Simulation summary

formula & symmetry & system & theory & remark & result \\
\hline
α-cristobalite SiO2(101) with 4.9 single silanols per nm² & - & O atom (in C2H5Cl2HfO2; bonded to C and Hf; accepting an H bond from O) of the adsorbed product of the step O-HfCl3* + glycol → O-HfCl2(OCH2CH2OH)* + HCl (earlier: HfCl4 binds at O-H and loses Cl as HCl), coverage 0.61 per nm² & r²SCAN on r²SCAN+rVV10 geometries & the product may have lower forms & ground-state q$_{Bader}$(O) -1.19 e; final-state Bader charge of O, including the core-hole charge -0.70 e; adsorbate Bader electron gain in the core-hole state (overstates charge transfer) 0.15 \\
clean monoclinic HfO$_{2}$($\bar{1}$11) surface & - & surface O atom (bonded to 2 Hf, and to Si of the adsorbate; 0.1 Å above the adsorbate-free surface's top heavy atom) beside reacted Si2H6 (split into SiH3 (on O) and SiH3 (on Hf)), at a coverage of 0.76/nm² & r²SCAN on r²SCAN+rVV10 geometries & other products may be lower & ground-state q$_{Bader}$(O) -1.51 e; final-state Bader charge of O, including the core-hole charge -0.89 e \\
alpha-Al$_{2}$O$_{3}$ & #167 & Pt atom occupying an Al lattice site ($\mathrm{Pt_{Al}}$), net charge -3 e & r2SCAN meta-GGA & - & average Bader charge of 2 O atoms 2.0 Å from the defect center -1.52 e; net atomic charge from Bader analysis for one O atom 2.4 Å from the center of the defect -1.62 e; net atomic charge from Bader analysis for one Al atom 2.4 Å from the center of the defect 2.49 e; average Bader charge of 2 O atoms 2.7 Å from the defect center -1.66 e; net atomic charge from Bader analysis for one Al atom 2.7 Å from the center of the defect 2.51 e; average Bader charge of 2 Al atoms 2.8 Å from the defect center 2.50 e \\